At the RPBE ΔSCF on r2SCAN+rVV10 geometries level, a Si atom (in SiH; bonded to H, and to 3 Mo of the surface; one of 2 alike) of the adsorbed product of the step Si2H6 → SiH3* + SiH3* on bare Mo(110) (coverage 0.89 per nm²) (remark: its lab check passed, but had no case like this; the product may have lower forms) shows an E_B(Si 2p3/2) (E_F = 0, calibrated to one experimental line) of 99.81 eV.
At the transition-state theory on rev-vdW-DF2//r2SCAN+rVV10 level, the reaction Ru(dmbd)(CO)3 → Ru(dmbd)(CO)2* + CO* (Ru(dmbd)(CO)3 = tricarbonyl(2,3-dimethylbutadiene)ruthenium) at a full inhibitor layer of acetylacetone (enol) (bound by Hacac → C5H7O2* + ½ H2; 3.4 per nm²), less one molecule per cell, on bare (100) face of TiN (lateral cell area 1.78 nm², under 10 Pa of gas) (remark: not checked against measurements; with estimated vibrations) shows a log10 k_r (reverse reaction, k_r in s⁻¹) at 250 °C of 2.7.